Y2Ti2O5Se2 in I4/mmm by HSE06 hybrid DFT => calculated Eg 1.28 eV
sodium aluminum sulfide NaAlS2 in C2/c by HSE06 hybrid DFT => calculated Eg 4.37 eV
intermetallic Ti8W3Rh5 in Pm-3m by r2SCAN meta-GGA => calculated Eg 0.00 eV
MgAlO(OH)3 in Pm by r2SCAN+rVV10 => calculated Eg 5.74 eV